Calculated properties

(2×1) Si(100) with H on every dimer atom, one each, etch step (*Ge)(*Si)(*SiH)SiH + F2(g) → (*Si)(*SiH)SiHF + *GeF (F2 breaking the Si-Ge back bond; Ge in place of one of the site's Si neighbours), 1.18 nm² cell by rev-vdW-DF2//r²SCAN+rVV10 (remark: not checked against measurements) → E(product) − E(separated reactants) -5.93 eV
amorphous Al2O3 surface bearing 7.2 OH groups per nm², reaction O-H* + SiMe3(OMe) → O-SiMe3* + MeOH (SiMe3(OMe) = methoxytrimethylsilane), 1.11 nm² cell by optB88-vdW//r²SCAN+rVV10 (remark: not checked against measurements; one patch of a glass that a learned potential made; the slab has a lower form) → adsorbed-product state energy with respect to the isolated reactants -0.70 eV, ΔE_rxn (separated reactants → separated products) 0.12 eV, overall reaction energy, separated reactants to separated products (annealed surface) 0.02 eV, product desorption energy 0.82 eV
clean (110) surface of molybdenum, reaction CF3C2H4SH → C3H4F3S* + H* (by C-H scission), 1.12 nm² cell by r²SCAN+rVV10 (remark: not checked against measurements) → energy of the adsorbed products relative to the separated reactants, with surface annealing -2.40 eV
bare amorphous HfO2, ligand transfer O* + SF4 → O-SF3* + F*, which hands F to a top Hf atom (originally bonded to 5 O), 1.19 nm² cell by RPBE//r²SCAN+rVV10 (remark: not checked against measurements; one patch of a glass that a learned potential made) → E(product) − E(separated reactants) -1.65 eV
Al(C2H5)Cl* → Al(C2H5)* + Cl* on Al/Co-terminated CoAl(110) by rev-vdW-DF2 (remark: this method puts whole depositions too far uphill) → ΔE_rxn (species adsorbed separately) -0.24 eV
reaction Ti(CH3CH(CH3)O)2* → Ti(CH3CH(CH3)O)(CH3C(CH3)O)* + H* on Si-terminated C49-TiSi2(021) (axes a < c < b) by r²SCAN+rVV10//rev-vdW-DF2 (remark: this method puts whole depositions too far uphill; the surface itself rearranges) → ΔE_rxn (species adsorbed separately) -0.45 eV
elementary step PCH3* + * → CH3* + P* on θ-CuAl2(001) with Al termination by RPBE//rev-vdW-DF2 (remark: not checked against measurements) → ΔE_rxn (species adsorbed separately) -0.48 eV
hydrogen-passivated silicon (110) surface outside the reaction site, reaction SiH2(g) → SiH2* (addition to dangling bonds; the Si atom bridges the two sites) at two bonded surface atoms (bare Ge and bare Ge), 1.25 nm² cell by RPBE//r²SCAN+rVV10 (remark: not checked against measurements; a structure isn't fully relaxed) → energy of the product relative to the separated reactants -2.12 eV